We ran r2SCAN+rVV10 on the reaction nPrCOOH → C4H7O2* + H* (by O-H scission, opening one of the surface's Si-O bonds; nPrCOOH = butanoic acid) on amorphous SiO2 film surface with an areal OH density of 4.1/nm² (1.45 nm² of surface per supercell) (remark: one patch of a glass that a learned potential made; the slab has a lower form) and found that its Bader partial charge on the reacting Si atom in the transition-state structure is 3.37 e and its Bader partial charge on the reacting H atom in the transition-state structure is 0.66 e.